First-principles data

According to r2SCAN+rVV10, the reaction TiCl4 → TiCl3* + Cl* at a full inhibitor layer of butanethiol (bound by BuSH → C4H9S* + ½ H2; 5.6 per nm²) on clean TiN(100) (1.78 nm² of surface per supercell) (remark: not checked against measurements; from a constrained structure, not a true saddle; the inhibitors move aside, over an unknown barrier; the reference layer relaxed to a lower form; the top may be a constrained point on the way into the layer) has a transition-state energy (relative to the separated reactants) of 2.26 eV and a shift of the transition-state energy by the inhibitor (inhibited less uninhibited surface, each at its best site) of 5.38 eV.

At the r2SCAN+rVV10 level, the band of the antisymmetric C-H stretch of CH3 bonded to Si (mixed with the antisymmetric C-H stretch of CH3 bonded to N; 5 modes per cell) at the reacting site after the step O-H* + SiMe2(NMe2)2 → O-SiMe2(NMe2)* + HNMe2 on hydroxylated m-HfO2(-111) surface (OH coverage: 2.3 nm⁻² terminal, 2.3 nm⁻² bridging) (computational cell 1.3 nm² in area) (remark: such values missed their lab check in r2SCAN+rVV10; the product may have lower forms) shows a harmonic wavenumber (intensity-weighted mean) of 3085 cm-1, an anharmonic wavenumber (Morse estimate) of 2958 cm-1 and a harmonic wavenumber with D in place of H of 2281 cm-1.

According to rev-vdW-DF2, a single F adatom on clean α-Al2O3(0001) (remark: not checked against measurements) has an adsorption energy from the free atom (negative if bound) of -3.838 eV.

According to DFT-PBEsol, the P_Cu defect in khatyrkite (CuAl2) (remark: not checked against measurements) has a relaxation volume of 3.7 Å³, a slope of the formation energy with tensile biaxial strain in the (001) plane of 27 meV/% and a slope of the formation energy with tensile strain under uniaxial stress along [100] of 9 meV/%.

According to DFT-HSE06, substitutional In on the Ge site in a freestanding puckered GeS monolayer has a highest stable charge of 1 e and a lowest stable charge of -1 e.

At the HSE06 ΔSCF level, an O atom (bonded to 2 Si at 1.61 to 1.62 Å with an angle of 131°; 3.4 Å from the defect's centre; 1.4 Å into the amorphous SiO2 from the interface) at a Si dangling bond (backed by three Si, a model of the Pb1 centre) (charge 0; spin moment 1 μB; 0.7 Å into the Si from the interface) in a stack of SiO2/Si(001) (remark: atoms' shifts narrowly missed their lab check; one small model of the interface; the mean of any spin-split line) shows a core-level O 1s binding-energy shift (relative to the mean line inside the amorphous SiO2 without the defect) of -0.73 eV.

According to LAK on r2SCAN geometries, an O atom (bonded to 1 In and 3 Zn; 2.56 Å from the defect) at interstitial H (charge -1; as a hydroxyl; nearest metals In at 2.4 Å, In at 2.5 Å, Zn at 2.6 Å, Zn at 2.8 Å and Ga at 3.1 Å) in low-density amorphous structure of InGaZnO4 at 5.24 grams per cubic centimetre (remark: such values missed their lab check; a learned potential made the glass; metals trap two of the electrons, and in HSE06 such forms are almost never as stable as charge +1; includes a lasting rearrangement of the glass; the sign means little, as η is near 1) has a quadrupole coupling C_Q of ¹⁷O of -1.28 MHz.

At the transition-state theory on ωB97M-V//r2SCAN+rVV10 level, the reaction O-H* + O-Zr(NMe2)3* → (O)2Zr(NMe2)2* + HNMe2 (later ligand exchange; following O-H* + Zr(NMe2)4 → O-Zr(NMe2)3* + HNMe2; the grafted Zr is bonded to two O of the surface) on hydroxylated monoclinic ZrO2(-111), with 4.5 bridging OH per nm² (1.33 nm² cell) (remark: r2SCAN+rVV10 missed its lab check on barriers; the products lie above the transition state) shows a log10 of the rate constant of crossing the barrier in s⁻¹ (100 °C) of -3.9, a log10 of the rate constant of crossing the barrier in s⁻¹ (200 °C) of -0.3, a log10 of the rate constant of crossing the barrier in s⁻¹ (300 °C) of 2.1 and a log10 of the rate constant of crossing the barrier in s⁻¹ (400 °C) of 3.8.

At the DFT-r2SCAN level, an O atom (bonded to 1 In, 1 Ga and 1 Zn; 3.53 Å from the defect) at an O vacancy holding two H (charge +2; as one H on metal and a hydroxyl; the missing O was bonded to 2 In, 1 Ga and 1 Zn; nearest metals Ga at 1.8 Å, In at 2.2 Å, Zn at 2.5 Å, In at 2.5 Å and In at 3.6 Å) in amorphous InGaZnO_x (In/Ga/Zn molar ratio 2/3/1) (remark: not checked against measurements; a learned potential made the glass; without the cell's charged background, about 0.2 eV higher per unit of positive charge; with the core hole its sign may differ) shows an initial-state O 1s binding-energy shift (relative to its element's mean in the defect-free film) of 0.32 eV and an initial-state O 1s binding-energy shift (relative to the same atom without the defect) of 0.15 eV.

At the DFT-r2SCAN level, the (210) TB in C54 TiSi2 (axes labelled so that a < b < c) (remark: not checked against measurements) shows a grain boundary energy of 1.675 J/m² and an excess volume per area of 0.33 Å.

According to DFT-PBEsol, the Σ33 [1-10](441) symmetric tilt boundary in RuAl (CsCl structure) (remark: not checked against measurements) has a grain boundary energy of 1.691 J/m².

At the DFT-HSE06 level, a vacancy of O next to a vacancy of O in β-Ga2O3 in C2/m (on the O site with 3 Ga neighbours at a mean 1.91 Å and the O site with 3 Ga neighbours at a mean 1.87 Å, net spin 1 μB at charge +1 and 0 μB at charge 0, in a metastable form at charge 0) (remark: one charge is never the lowest (negative U); such barriers missed their lab check, and real ones can be far lower) shows a classical capture barrier from the configuration-coordinate curves (electron capture at charge +1) of 0.01 eV and a Marcus capture barrier (electron capture at charge +1) of 0.01 eV.